rev-vdW-DF2 run on bare WC(0001), ending in W, ordered monolayer of the phosphonic acid C18H39O3P (R-PO(OH)2 → RPO3H* + ½ H2, R = octadecyl), molecules packed at 3.42 per nm², 1 to a cell finished: number of gauche dihedrals in the tail chains = 0 per cell, average number of bonds formed with the substrate = 3 per molecule, average length of the bonds between the molecule's oxygen and surface tungsten = 2.28 Å
r2SCAN+rVV10 on rescaled r2SCAN geometries run on TiC [Fm-3m, no. 225], Ar trapped at a vacancy of Ti (remark: not checked against measurements; the lowest interstitial has a host atom off its site, which may take a high barrier to reach; the lone vacancy reconstructs, with host C displaced off the lattice sites) finished: log10 of the vacancy-to-host-atom ratio at which half of the argon is trapped at 100 °C = -65.3, log10 of the vacancy-to-host-atom ratio at which half of the argon is trapped at 400 °C = -36.0, log10 of the vacancy-to-host-atom ratio at which half of the argon is trapped at 800 °C = -22.4
RPBE//r2SCAN+rVV10 run on hydroxylated α-Al2O3(0001), with 15.3 bridging OH per nm², reaction O-H* + Si(NMe2)4 → O-Si(NMe2)3* + HNMe2 (first ligand exchange), 1.37 nm² cell (remark: r2SCAN+rVV10 missed its lab check on barriers) finished: ΔE‡ relative to the adsorbed reactants = 3.71 eV, E_TS relative to the separated reactants = 4.35 eV, activation barrier for the reverse reaction, starting from the adsorbed products = 3.00 eV, overall kinetic barrier (largest E_later − E_earlier over all pairs of states, counting desorption) = 4.35 eV
binary-encounter-Bethe (BEB) theory on G0W0 levels//ωB97X-D3(BJ) run on gaseous GaCl3(NCMe), name: (acetonitrile)trichlorogallium (remark: this method missed its lab check) finished: maximum total electron ionization cross section σ_max = 19.2 Å²
RPBE run on grain boundary diffusion of P along the Σ5 (210)[001] symmetric tilt grain boundary in fcc Ir (remark: the same calculation in r2SCAN missed its lab check) finished: Q ∥ [001] (incl. any defect formation) = 1.55 eV, Q ∥ [1-20] (incl. any defect formation) = 1.82 eV, minimum activation energy over directions, referenced to bulk diffusion = -0.51 eV, E_a,gb(min) − E_a,bulk + ΔE_seg = -2.47 eV
RPBE run on Cl diffusion along the Σ13 (320)[001] symmetric tilt grain boundary in fcc Cu (remark: the same calculation in r2SCAN missed its lab check; may depend on the cell's width) finished: minimum activation energy over directions, referenced to bulk diffusion = -0.27 eV, E_a,gb(min) − E_a,bulk + ΔE_seg = -1.37 eV
harmonic transition-state theory on RPBE//rev-vdW-DF2 run on reaction Ru(Me-amd)2(CO)2* → Ru(Me-amd)(CO)2* + Me-amd* on Al-terminated RuAl(100) precovered with 13.6 H per nm², 1.61 nm² cell, Me-amd: N,N'-dimethylacetamidinate (remark: the barrier may be far too high, as the path may not begin at the reactant's lowest pose; any barrier to entering the layer is left out; DFT didn't follow the whole path; may be too fast, as any rise to the separated fragments isn't counted) finished: common logarithm of the reaction probability per surface collision from the gas phase at 300 °C, layer blocking not included = -11.2
r2SCAN+rVV10 run on SrO-terminated tetragonal SrTiO3(001), initially clean, with 7.4 HBr nm⁻² adsorbed, cell area 1.21 nm² (remark: a rebuilt layer, which a real surface needn't reach) finished: mean net Bader charge before modification, lifted surface Sr atoms bonded to 5 added Br atoms = 1.61 e, average Bader charge after modification on lifted surface Sr bonded to 5 added Br = 1.60 e, average pre-modification Sr–O bond distance over the unbroken backbonds of lifted surface Sr coordinated to 5 added Br = 2.756 Å, d_avg of uncleaved strontium–oxygen back bonds once the surface is modified (lifted surface Sr carrying 5 added Br) = 3.358 Å
HSE run on Si, tin–cobalt complex (Sn_{Si}–Co_{i}), charge +1, spin 1, about C2v symmetry, nucleus: Si with 4 Si at 2.35 to 2.36 Å, 4.48 Å from the atom with the most spin, mean of 2 alike (remark: the isotropic part lacks core polarization) finished: ²⁹Si isotropic hyperfine coupling constant = -3.59 MHz, ²⁹Si dipolar hyperfine coupling T (A∥ = a_iso + 2T) = -0.44 MHz
r²SCAN run on GaAs (F-43m) with Sb replacing 1.56% of the As atoms (3.4×10²⁰ cm⁻³), periodic charge-neutral doping, pristine r2SCAN lattice constants, SOC not included (remark: not checked against measurements) finished: electron–dopant scattering potential (rms matrix element × cell volume) for states 0.96 Å⁻¹ apart and 0.43 eV from the band edge = 46 eV Å³
LAK on r2SCAN geometries run on a-InGaO (In:Ga = 1:2), Ga atom (bonded to 4 O; 3.93 Å from the defect) at an O vacancy holding one H (charge -1; as H on metal; the missing O was bonded to 2 In and 2 Ga; nearest metals In at 1.8 Å, Ga at 2.0 Å, In at 2.1 Å, Ga at 2.5 Å and Ga at 3.7 Å) (remark: such values missed their lab check; a learned potential made the glass; metals trap two of the electrons, and in HSE06 such forms are almost never as stable as charge +1; the sign means little, as η is near 1) finished: nuclear quadrupole coupling constant C_Q of ⁷¹Ga = 26.2 MHz
ωB97X-D3(BJ) run on gas-phase PH3 activation by RhCl(PF3) through oxidative addition to yield RhH(PH2)Cl(PF3) (remark: a species has a lower, rearranged form) finished: S(products) − S(reactants) at 298 K and 1 bar = -154.5 J/(mol K), ΔZPE of reaction = 7.8 kJ mol⁻¹
HSE06 on r2SCAN geometries run on a-InGaO (In:Ga = 2:1), Ga atom (bonded to 4 O; 2.15 Å from the defect) at an O vacancy with one H 2.6 Å away (charge -1; as H on metal; the missing O was bonded to 2 In and 1 Ga; the metals nearest to the vacant site are In at 1.4 Å, In at 1.9 Å, Ga at 2.2 Å, In at 3.4 Å and In at 3.4 Å) (remark: such values missed their lab check; a learned potential made the glass; metals trap two of the electrons, and in HSE06 such forms are almost never as stable as charge +1) finished: nuclear quadrupole coupling constant C_Q of ⁷¹Ga = -8.4 MHz
HSE06 ΔSCF on r2SCAN+rVV10 geometries run on (101) surface of α-cristobalite SiO2 with a single-silanol density of 4.9 nm⁻², O atom (in C2H7O3Si; bonded to O and Si) of the adsorbed product of the step O-SiHMe2* + O3 → O-SiMe2(OOOH)* (earlier: SiH2Me2 binds at O-H and loses H as H2), adsorbed at an areal density of 0.61/nm² (remark: its lab check passed, but had no case like this; the product may have lower forms) finished: BE(O 1s) relative to E_vac of the surface prior to adsorption (single-line experimental calibration) = 538.56 eV, binding energy offset of the oxygen 1s photoemission peak from the substrate's own peak = 0.61 eV
r2SCAN + one-dimensional multiphonon theory with HSE06 coupling run on ZnO, phosphorus atom occupying an oxygen lattice site, total spin moment of 1 μB in the 0 charge state and 0 μB in the -1 charge state (remark: from an extrapolated curve; other routes probably dominate; such values missed their lab check badly, and real capture can be far faster) finished: hole capture cross section by direct multiphonon emission at 300 K for the defect in charge state -1 = 2.7e-15 cm²
r2SCAN molecular dynamics run on clean (100) surface of MgO, one impact of a neutral 50 eV Ar atom, incident along the normal, aimed at a point 0.1 Å from the highest Mg atom, on a line that passes 0.10 Å from Mg at the top and 0.09 Å from O 2.1 Å below the top, slab at 0 K, depths below the host's highest atom, negative above it (remark: one trajectory, not a mean) finished: total kinetic energy of the slab atoms after 28 fs = 26.54 eV, total kinetic energy of the slab atoms after 69.4 fs = 16.49 eV, total kinetic energy of the slab atoms after 112.9 fs = 19.01 eV, total kinetic energy of the slab atoms after 148.3 fs = 17.18 eV, total kinetic energy of the slab atoms after 165.2 fs = 13.21 eV, total kinetic energy of the slab atoms after 200.7 fs = 12.48 eV
HSE run on baddeleyite-type HfO2, lanthanum–niobium complex (La_{Hf}–Nb_{Hf}), charge -1, spin 1/2, about C1 symmetry, nucleus: O with 1 Hf at 2.01 Å, 1 Nb at 2.02 Å and 1 La at 2.39 Å, 2.02 Å from the atom with the most spin finished: ¹⁷O isotropic hyperfine coupling constant = 3.25 MHz, A_dip(¹⁷O) (A∥ = A_iso + 2A_dip) = -5.08 MHz, ¹⁷O quadrupole coupling constant = -2.16 MHz, nuclear quadrupole coupling asymmetry η = 0.85, Voronoi spin population of the atom = 0.041 electrons, atomic p spin population ρ_p (PAW sphere) = 0.010 electrons
HSE06 on r2SCAN geometries run on InP:Sc (F-43m, [Sc] = 1.2×10²¹ cm⁻³, 6.25% of the In sublattice), ordered neutral dopants, r2SCAN+rVV10 lattice parameters of the pristine host, spin-orbit coupling neglected (remark: not checked against measurements) finished: number of free charge carriers in the host bands per impurity atom = 0.00, calculated band gap E_g of the undoped host = 1.389 eV, calculated doped-supercell band gap (filled to empty bands, sampled k-points) = 1.679 eV
r²SCAN run on MoSi2 [I4/mmm], S trapped at a vacancy of Si, S next to 5 Mo and 9 Si finished: smallest ħω of the three localized S modes in a rigid host lattice = 37 meV, S LVM energy (middle of 3 modes, fixed host) = 38 meV, energy of the highest of the three local vibrational modes of S in a frozen host lattice = 38 meV
r2SCAN with semicore states run on non-crystalline In–Ga–Zn oxide with [In]:[Ga]:[Zn] = 2:3:1, In atom (bonded to 6 O at 2.13 to 2.27 Å), quenched sample no. 5, free of defects (remark: such values missed their lab check, which had only other elements; a learned potential made the glass) finished: indium-115 quadrupolar coupling C_Q = -104 MHz
r2SCAN+rVV10 on rev-vdW-DF2 geometries run on unmodified rhodium (111), ordered monolayer of the thiol C6H5F9S (R-SH → RS* + ½ H2, R = 1H,1H,2H,2H-perfluorohexyl), molecules packed at 2.68 per nm², 1 to a cell (remark: not checked against measurements) finished: per-molecule reaction energy ΔE_r (from the uncoated surface and gaseous reactant, ΔE_r < 0 favorable) = -2.70 eV, substrate work function before coating = 5.24 eV
r²SCAN run on non-crystalline In–Ga–Zn oxide with [In]:[Ga]:[Zn] = 2:1:3, O atom (bonded to 2 In and 2 Zn; 3.29 Å from the defect) at interstitial H (charge +1; as a hydroxyl; nearest metals In at 2.5 Å, In at 2.7 Å, In at 2.8 Å, Zn at 2.9 Å and Zn at 3.1 Å) (remark: not checked against measurements; a learned potential made the glass; without the cell's charged background, about 0.2 eV higher per unit of positive charge; with the core hole its sign may differ) finished: O 1s XPS binding energy shift (initial-state approximation) referenced to the mean of all O sites in the defect-free film = 0.24 eV, O 1s BE shift (initial state only, same atom, defective minus pristine) = 0.11 eV
r²SCAN run on HfC [Fm-3m, no. 225], dissolved Si, chemical potentials bounded by the elemental phases or spontaneous vacancy formation, competing compounds not considered (remark: this method missed its lab check; this route is in doubt) finished: Hf-rich equilibrium activation enthalpy of diffusion via V_Hf, with its most stable site as the zero of energy = 13.50 eV, equilibrium activation energy for diffusion by the Hf vacancy mechanism, relative to its most stable site (C-rich limit) = 9.17 eV
HSE run on 4H-SiC [P63mc], Ga on Si's site next to Mg on Si's site, 4H polytype, charge -1, spin 1, on the hexagonal site of Si and the quasi-cubic site of Si, about C1 symmetry, nucleus: C with 3 Si at 1.85 to 1.87 Å and 1 Mg at 2.16 Å, 3.53 Å from the atom with the most spin (remark: the ground state is unsure) finished: isotropic HFCC for ¹³C = 22.0 MHz, ¹³C anisotropic hyperfine parameter b (A∥ = a + 2b) = 24.8 MHz, Voronoi spin population of the atom = 0.528 electrons, N_s↑ − N_s↓ in the atom's PAW sphere = 0.016 electrons, atomic p spin population ρ_p (PAW sphere) = 0.281 electrons
HSE06+D3(BJ) run on an O vacancy near the interface of amorphous SiO2 on monolayer MoS2, 3.2 Å into the amorphous SiO2 from interface 1, total charge 0, reaction: Si-Si + H2 → Si-H + H-Si (remark: one path at one site in one model; may include a change elsewhere in the stack; not checked against measurements) finished: E_a,fwd = 2.28 eV, activation energy of the reverse reaction = 3.10 eV, ΔE_rxn = -0.83 eV
r2SCAN+rVV10 run on Si0.5Ge0.5(100)-(2×1):H (one H per dimer atom), etch step (*Si)2GeH2 → the surface without it + GeH2(g) (GeH2 leaving; once the site has reacted with 1 H2), at the Ge that starts bonded to H at 1.53, H at 1.54, Si at 2.39 and Si at 2.40 Å, whose 2.40 Å bond breaks, whose 2.39 Å bond breaks, 1.22 nm² cell (remark: this method missed its lab check on desorption; one random arrangement of the alloy) finished: reaction energy to separated products = 4.40 eV
r2SCAN with a full core hole run on a-InZnO (In:Zn = 2:1), O atom (neighbours Zn at 1.95 Å (which has 4 O), In at 2.09 Å (6 O), In at 2.11 Å (6 O)), sample 2, generated by quenching, no defect introduced, smeared by 1 eV, energy axis anchored to the peak position measured for ZnO (remark: not checked against measurements; a learned potential made the glass) finished: O K-edge absorption intensity at the top of peak 1 of 5 (as a cross section) = 0.85 Mb, absolute height of the 2nd of 5 peaks in the oxygen K-edge absorption spectrum = 0.66 Mb, maximum cross-section of the 3rd of 5 peaks in the O K-edge absorption spectrum = 0.69 Mb, O K-edge NEXAFS peak height (absolute cross section, 4th of 5 peaks) = 0.57 Mb, O K-edge NEXAFS peak height (absolute cross section, 5th of 5 peaks) = 0.44 Mb
r2SCAN+rVV10//rev-vdW-DF2 run on CH3CH2I* decomposition to CH2CH2I* and H* on the (0001) face of ruthenium carrying 2.5 acetylacetonate groups per square nanometer, 1.59 nm² cell, acac: acetylacetonate (remark: not checked against measurements; an adsorbed state may be short-lived) finished: ΔE_rxn (species adsorbed separately) = 1.04 eV
GGA-PBEsol run on boundary diffusion of F along the Σ13 (431)[-111] symmetric tilt GB in body-centered cubic Mo (remark: the same calculation in r2SCAN missed its lab check) finished: energy change on segregation from the lowest-energy site in bulk Mo (negative if energetically favourable) = -2.28 eV
optB88-vdW//rev-vdW-DF2 run on SiHCl2(ads) on Si-terminated t-WSi2(112) (O precoverage = 12.9 nm⁻²), A = 1.24 nm² (remark: the same calculation in rev-vdW-DF2 missed its lab check on clean surfaces; the surface itself rearranges; an adsorbed state may be short-lived; may include a further rebuilding of the surface) finished: adsorption energy difference from the bare surface (positive if weaker) = 0.54 eV
ωB97M-V/SMD//B3LYP-D4 run on aqueous oxidation of the SiF2-Si back bond at an edge site of an H-capped Si10 cluster modelling silicon (100), by peracetic acid with HF, +3 explicit H2O, [preassociated etchant] = 1 M, stepwise oxidation (remark: this method missed its lab check) finished: Gibbs free energy of the reactant complex relative to the separated reactants at 25 °C = 20.0 kJ mol⁻¹, ΔG‡(TS1) vs. separated reactants (Si–O formation + H transfer, 25 °C) = 38.4 kJ mol⁻¹, ΔG_IM relative to the sum of the isolated reactants (adduct intermediate, T = 25 °C) = 38.0 kJ mol⁻¹, G(TS2) − G(separated reactants) at 25 °C (TS2: Si–O formation, Si–Si and O–O cleavage, 2 H transfers) = 57.8 kJ mol⁻¹, free energy of the product complex with respect to the isolated reactants at 25 °C = -516.1 kJ mol⁻¹
rev-vdW-DF2 run on GaAs(110), with one OH on each top Ga and one H on each top As, band of the umbrella of CH3 bonded to Si (3 modes per cell) at the reacting site after the step O-H* + SiMe3(NMe2) → O-SiMe3* + HNMe2, 1.4 nm² cell (remark: not checked against measurements; the product may have lower forms) finished: infrared intensity per cell for polarization perpendicular to the surface = 12 km/mol